The (10-10) face of NbV5 intermetallic [No. 164] (11.1-Å-thick slab) was studied in DFT (PBEsol), where its surface energy equals 2.8 J/m2. Within PBEsol+DMFT, bismuth incorporated on the vanadium sublattice (site 2 of 2) in zirconium vanadium carbide Zr3V3C [No. 227] (substitution level 1/12) is found to have a largest lasting moment of a d shell in the paramagnet of 0.571 μB and a largest instantaneous moment of a d shell of 2.026 μB. Within DFT-LDA, VCr3Pt12 intermetallic [No. 229] is found to have a magnetocrystalline anisotropy (positive for an easy axis) of 0.000 meV/atom, a magnetocrystalline anisotropy per volume (positive for an easy axis) of 0.000 MJ/m³, an orbital moment of the most magnetic element of 0.131 μB, an energy of mixing from VPt3 and CrPt3 in the Pm-3m structure of -12.85 meV/atom, a Poisson's ratio (Hill average) of 0.306 and a longitudinal speed of sound in a polycrystal of 4.960 km/s. The (1 1 0) face of iron germanide Fe4Ge [No. 87] (4.4-Å-thick slab) was studied in HSE12s, where its calculated band gap equals 0.0 eV. Sc substituting for Cr in Ba2CrNbO6 [Fm-3m] (1 in 4) was studied in DFT (r2SCAN) (remark: not the ground state), where its lattice constant a equals 8.102 Å, its mean distance from the doped site to its 6 nearest neighbours equals 2.082 Å and its change in volume per atom equals 1.819 %. Bromine incorporated on the sulfur sublattice (site 2 of 2) in Y4CSeS2 [No. 10] (substitution level 1/8) was studied in DFT (PBEsol), where its density of states within about 0.4 eV of the Fermi level equals 0.296 states/eV per atom. Within PET-OMat-S (machine-learned potential), Co4CN [Fdd2] is found to have a bulk modulus of 244 GPa. The (1 0 0) face of potassium cadmium fluoride KCd2F5 [No. 71] (5.2-Å-thick slab) was studied in HISS, where its calculated smallest direct gap equals 5.756 eV. Within DFT (r2SCAN), a neutral Si vacancy (site 3 of 7) in SnSi13 [I-4m2] (28-atom cell) is found to have a mean outward shift of the defect site's first shell of neighbours of -0.161 Å and a largest shift of a host atom of 1.101 Å. Within BEEF-vdW, ordered VMo0.5W0.5O5 [No. 81] (remark: doubtful) is found to have a volume of 15 Å³/atom. The (11-20) surface of RbLi2SbBr6 [R-3] (10.3 Å film) was studied in HISS+SOC, where its ionization energy equals 7.3 eV. The (10-10) face of Ca2MgRh3 intermetallic [No. 194] (9.5-Å-thick slab) was studied in DFT (PBEsol), where its surface energy equals 1.3 J/m2. Within DFT (r2SCAN), In5NP3As(0 1 0) surface [No. 8] (4.0-Å-thick slab) is found to have a mean distance to the nearest neighbour of 2.338 Å, a distance between the film's outermost nuclei of 3.341 Å and a shortest distance between two atoms of 2.062 Å. The (1 0 0) face of Zr2Pt2Ga intermetallic [No. 15] (13.3-Å-thick slab) was studied in hybrid DFT (HSE06) (remark: doubtful: it includes the strain energy of another functional's geometry), where its surface energy equals 2.0 J/m2. Within DFT (PBEsol), PdGeBi(1 0 0) surface [No. 12] (8.8-Å-thick slab) is found to have a surface energy of 0.6 J/m2. Within HSE06+D3(BJ), CdSb2Se4 [No. 12] is found to have a calculated widest gap near the Fermi level of 0.863 eV and a calculated gap between filled and empty levels of 0.863 eV.